harmonic transition-state theory on RPBE//rev-vdW-DF2 run on bond scission in cyclo[C(C(C)(CH₃))CHCC(CH₂)CHCH]* that forms cyclo[C(C(C)(CH₃))CCC(CH₂)CHCH]* and an adatom of H on Ru(0001) finished: 200 °C forward rate constant, log10(k/s⁻¹) = 8.3, 300 °C forward rate constant, log10(k/s⁻¹) = 9.2, 400 °C forward rate constant, log10(k/s⁻¹) = 9.9, log10 kb (s⁻¹ per site, unit coverages) at 300 °C = 7.5
ωB97M-V/SMD//B3LYP-D4 run on first transition state in the aqueous oxidation of the Ge-Si bond of GeH(SiH3)2-SiH3 (a cluster model of SiGe) by HO2⁻, 3 further explicit waters, etchant at 1 mol/L, multistep oxidation; at this point: Si-O forms finished: Ge-Si Wiberg bond order (bond to the leaving group) = 0.98, IAO-derived charge of the germanium center = -0.12 e, leaving Si atom charge (IAO) = 0.49 e
r2SCAN run on the MnP-type NiSi(010) / 4 atomic planes of bcc Ta(110) / MnP-type NiSi(010) junction, listed from the bottom up, matched at 3:11:3 surface cells, strained by up to 1.1%, each crystal's close-packed rows turned from the last one's by 7° then 7° (remark: an idealized interface; a lower structure may exist) finished: interlayer spacing (between the Ta and the upper NiSi) = 2.12 Å, min. interfacial d(Ta-Si) (Ta layer to top NiSi) = 2.52 Å, min. interfacial d(Ta-Ni) (Ta layer to top NiSi) = 2.55 Å
B2GP-PLYP-D3(BJ)//ωB97X-D3(BJ) run on gaseous CoI(CO), name: carbonyliodocobalt (remark: not checked against measurements; the double hybrid and the other functionals disagree; an electronic state is unsure) finished: vertical IP = 9.34 eV
ωB97M-V//ωB97X-D3(BJ) run on the gas-phase dissociation GeCl3(NSi2H6)⁺ → GeCl2(NSi2H6) + Cl⁺ (remark: not checked against measurements) finished: D(0 K) = 7.42 eV
r2SCAN run on Mo(110)/OsSi(110) interface (bcc Mo, CsCl-type OsSi), stacking from bottom to top, 11:6 coincidence cell, strain ≤ 1.4%, close-packed rows rotated by 9° from one crystal to the next (remark: this method missed its lab check; an idealized interface) finished: Wad (OsSi on Mo) = 4.11 J m-2
LDA run on tetragonal (P42/nmc) ZrO2 with S on 3.12% of the anion sites, no applied stress or strain, modeled with a Zr₃₂O₆₂S₂ cell (remark: the same calculation in r2SCAN+rVV10 missed its lab check; the tetragonal cell is distorted, and is tetragonal only on average; functionals disagree widely) finished: one third of the trace of the static dielectric tensor at fixed strain = 64.2, smallest eigenvalue of the static εr tensor at zero strain change = 20.6, intermediate principal static dielectric constant at constant strain = 49.3, largest eigenvalue of the static dielectric tensor at fixed strain = 122.7
transition-state theory on RPBE//r2SCAN+rVV10 run on clean Al(111) surface, etch step SF6(g) → 3 F (each on 1 Al) + SF3 (near the surface, with no covalent bond to it), where the SF3 is held as a cation (SF6 breaking its S-F bond), A = 1.10 nm² per surface cell (remark: not checked against measurements; a structure isn't fully relaxed) finished: log10 of the pseudo-first-order rate constant in s⁻¹ per free site, from the gas at 1 Torr and 25 °C = 0.6, log10 of the pseudo-first-order rate constant in s⁻¹ per free site, from the gas at 1 Torr and 250 °C = 2.0, log10 of the pseudo-first-order rate constant in s⁻¹ per free site, from the gas at 1 Torr and 600 °C = 3.1